We ran LAK on r²SCAN geometries on an O atom (bonded to 2 In, 1 Ga and 1 Zn; to 1 In, 1 Ga and 1 Zn without the defect; 2.89 Å from the defect) at an O vacancy holding two H (charge 0; as two H on metals; the missing O was bonded to 1 In, 1 Ga and 1 Zn; nearest metals Zn at 2.1 Å, In at 2.1 Å, Zn at 2.7 Å, Ga at 3.0 Å and Ga at 3.1 Å) in amorphous phase of InGaZnO4 (3 K/ps quench) (remark: such values missed their lab check; a learned potential made the glass) and found that its ¹⁷O C_Q is -2.25 MHz.